Calculated properties

## a-InGaZnO4 (cooling rate 270 K/ps), In atom (neighbours O at 2.05, 2.08, 2.10 and 2.24 Å; nearest metal Ga at 2.94 Å; 2.4 Å from the defect) at an O vacancy (charge +1; the missing O was bonded to 2 In and 1 Ga; nearest metals In at 1.1 Å, In at 2.4 Å, Ga at 2.9 Å, Ga at 3.3 Å and Zn at 3.7 Å)
r2SCAN results
remark: not checked against measurements; a learned potential made the glass; the structure isn't a minimum in HSE06; this method's Ga and In couplings were 30 to 70% too small in two measured radicals; the isotropic part lacks core polarization; this form is never the stable one in HSE06
¹¹⁵In Fermi contact hyperfine coupling: 1122 MHz
principal hyperfine parameter Aii of ¹¹⁵In (smallest in magnitude): 1070 MHz
middle eigenvalue of the In-115 hyperfine matrix (ordered by magnitude): 1072 MHz
¹¹⁵In hyperfine interaction along the principal axis of strongest coupling: 1226 MHz